Compound; Space group; Case; Method; Result
ordered Cd₀.₂₅Zn₀.₇₅Se₀.₅Te₀.₅; R3m; (112̄0) surface, 8.4 Å film; HISS; electron affinity 3.5 eV
NiTi martensite; -; (001) surface, 18.6 Å film; HSE12s; DOS within ~0.2 eV of EF 0.392 states/eV per atom
LaNi6Cu6; C2/m; Co substituting for Ni (12-fold site), 1 in 12; TM; "DOS within ~0.4 eV of EF 0.821 states/eV per atom; spin polarization near the Fermi level -12.56 %; largest single-site spin moment (m_max) 1.591 μB"
ordered Cs₀.₇₅Rb₀.₂₅F₂; Immm; -; HSE06; computed energy band gap 0.0 eV
CoPdNi; C2/m; (100) surface, 5.3 Å film; r2SCAN+rVV10; work function φ 4.7 eV
Rb4KF5; I4/m; (100) surface, 8.8 Å film; HSE06; electron affinity 0.6 eV
ordered Hf₀.₅Ti₀.₅ZrO; Pm; -; PBEsol; "DOS within ~0.4 eV of EF 0.407 states/eV per atom; shear modulus (VRH average) 94.77 GPa; Hill Young's modulus EH 241.8 GPa; mixing energy relative to HfZrO and TiZrO in the P3m1 structure 7.934 meV per atom; Hill-averaged Poisson ratio 0.276; polycrystalline longitudinal elastic wave velocity vl 6.056 km s⁻¹"
Y₃CuAl₃Si₂; P6̄2m; -; LDA; DOS within ~0.2 eV of EF 0.454 states/eV per atom
HfZrCS; P-6m2; neutral S vacancy (next to 6 Zr), 32-atom cell; MS-PBEl; DOS within ~0.4 eV of EF 0.256 states/eV per atom
ZrSnS2Se2; Pmn21; -; rVV10; "shear modulus (VRH average) 15.17 GPa; Hill Young's modulus EH 39.84 GPa; Hill-averaged Poisson ratio 0.313"
K₃WO₃F₃; R3; Ba incorporated on the K sublattice (BaK) (site 2 of 3), 1 in 12; r2SCAN; "M_tot per cell 1 μB; largest single-site spin moment (m_max) 0.139 μB"
HfZr₅N₃; Cmmm; neutral Hf vacancy defect (VHf), 36-atom cell, from the pure elements; PET-MAD-S 1.6 (machine-learned potential); formation energy E_f 3.5 eV